Simulation summary

rVV10 predicts that GeSbSe3 [R-3] (+1% uniaxial strain along [1-100], other dimensions held) has a lowest optical phonon at the zone centre (negative if imaginary) of 34.87 cm⁻¹.

PET-OMAD-S (machine-learned potential) gives Ca2HgNP [P4/mmm] a formation energy of -0.6 eV/atom.

optPBE-vdW predicts that SrPt2ZnGa [I-4m2] has a volume of 21 Å³/atom.

r2SCAN+D3(BJ) predicts that InSbS4 [P2/m] (-1% uniaxial strain along [010]) has a lowest optical phonon at the zone centre (negative if imaginary) of 73.08 cm⁻¹.

HSE06 gives KN3 (potassium azide) [R-3m] a theoretical band gap of 5.4 eV.

LDA gives Sr2SiF8 [C2/m] (+2% uniaxial strain along [001]) a volume of 14 Å³/atom.

SOGGA11 predicts that Cu4As [I4/m] (+2.4% uniaxial strain along [110]) has a volume of 14 Å³/atom.

HSE06 predicts that chalcopyrite AgAlSe2 [I-42d] (+1% uniaxial strain along [001]) has a theoretical band gap of 2.3 eV. In the lab, unstrained AgAlSe2 (chalcopyrite, I-42d) shows a band gap of 2.55 eV.